DFT results

* B2 Ga1 Ir1 O6 (R3̄): the study of doping limits (r2SCAN, against HSE06's band edges) n-type doping limit below the conduction band minimum 1.79 eV
* Ba6Cu4Sc3InO10S4 (Amm2): the study of doping limits (r2SCAN, against HSE06's band edges) n-type doping limit below the conduction band minimum 2.23 eV
* ordered Sn₀.₁Ge₀.₉ (P2/c): the study of doping limits (r2SCAN+rVV10, against HSE06's band edges) n-type doping limit below the conduction band minimum -0.58 eV, E_pin(p-type) − E_VBM -1.59 eV
* As1 O1 Sm1 Zn1 (R3̄m): the study of doping limits (r2SCAN, against HSE06's band edges) n-type doping limit below the conduction band minimum 0.69 eV, E_pin(p-type) − E_VBM -1.04 eV
* Ba1 Hf15 O31 (P1): the study of doping limits (r2SCAN, against HSE06's band edges) n-type doping limit below the conduction band minimum 0.57 eV, E_pin(p-type) − E_VBM 3.45 eV
* CuInMo3O8 (P63mc): the study of doping limits (r2SCAN, against HSE06's band edges) n-type doping limit below the conduction band minimum 0.66 eV
* In3 S6 Sc1 (R3): the study of doping limits (r2SCAN, against HSE06's band edges) n-type doping limit below the conduction band minimum -0.17 eV, E_pin(p-type) − E_VBM 0.79 eV, max(n-type doping limit below CBM, p-type doping limit above VBM) 0.79 eV
* B4 Br4 Sb1 (P4/nnc): the study of doping limits (r2SCAN+rVV10, against HSE06's band edges) n-type doping limit below the conduction band minimum 1.60 eV
* Al3 Bi3 S13 W2 (P312): the study of doping limits (r2SCAN+rVV10, against HSE06's band edges) n-type doping limit below the conduction band minimum 1.24 eV
* ordered MgIn₀.₂Al₁.₈Te₄ (P1): the study of doping limits (r2SCAN+rVV10, against HSE06's band edges) n-type doping limit below the conduction band minimum 0.84 eV, E_pin(p-type) − E_VBM 1.08 eV, minimum of the electron and hole doping limits 0.84 eV
* RbCu2TaSe4 (Ama2): the study of doping limits (r2SCAN+rVV10, against HSE06's band edges) n-type doping limit below the conduction band minimum 0.77 eV, E_pin(p-type) − E_VBM -0.34 eV, max(n-type doping limit below CBM, p-type doping limit above VBM) 0.77 eV
* ordered In₁.₅Ga₀.₅Se₀.₅S₂.₅ (P3m1): the study of doping limits (r2SCAN+rVV10, against HSE06's band edges) n-type doping limit below the conduction band minimum -0.66 eV
* F27 H24 Mg7 N6 Rb3 Ru2 (R3̄): the study of doping limits (r2SCAN, against HSE06's band edges) n-type doping limit below the conduction band minimum 3.78 eV
* O1 S1 Te2 Zn4 (I4̄): the study of doping limits (r2SCAN, against HSE06's band edges) n-type doping limit below the conduction band minimum -0.50 eV
* Ca1 F2 K1 N1 Sr1 (P2₁/m): the study of doping limits (r2SCAN, against HSE06's band edges) n-type doping limit below the conduction band minimum 0.97 eV, E_pin(p-type) − E_VBM 0.88 eV, minimum of the electron and hole doping limits 0.88 eV
* Cu1 In1 Mg1 Te3 (Cm): the study of doping limits (r2SCAN+rVV10, against HSE06's band edges) n-type doping limit below the conduction band minimum 0.51 eV, E_pin(p-type) − E_VBM 0.24 eV